Simulation summary

- CaBe2Ge2-type SrPt2As2: SevenNet-l3i5 (machine-learned potential) ΔEf -0.8 eV per atom
- KI3 [I4/mmm]: DFT-LDA (remark: doubtful: it relaxed to a cell whose proportions differ from the given one's by over 8%) ΔEf -1.1 eV per atom; vs observed: KI3 (phase not stated): formation enthalpy = -78.4 kcal/mol (298 K)
- MnFeNi2 [Pmmm]: PET-OMat-S (machine-learned potential) ΔEf 0.0 eV per atom
- Pb7SiC8 [P3m1]: rSCAN (remark: doubtful: it includes the strain energy of another functional's geometry) ΔEf 1.4 eV per atom